With HSE06 hybrid DFT, we obtain for monoclinic cadmium mercury zinc telluride CdHgZn2Te4 (Cm) (+2% uniaxial strain along [100], other dimensions held) a theoretical energy band gap of 1.13 eV.